With r²SCAN+rVV10, we obtain for stibnite Sb2S3 (space group Pnma) a reaction energy for loss of solid sulfur of 0.53 eV per S atom and a relative mass loss Δm/m0 for the first S removal step of 28.3 %.
Calculations on the rubidium copper hafnium sulfide RbCuHfS3 (space group No. 63) with r²SCAN yield a reaction energy for loss of solid sulfur of 1.71 eV per S atom and a relative mass loss Δm/m0 for the first S removal step of 5.0 %.
Calculations on Sb2Si3S6 (space group No. 2) with r²SCAN+rVV10 (remark: the crystal is unstable) yield a reaction energy for loss of solid sulfur of 1.07 eV per S atom.
Calculations on Y2SbS3 (space group No. 164) with r²SCAN+rVV10 (remark: the crystal is unstable) yield a reaction energy for loss of solid sulfur of 1.74 eV per S atom.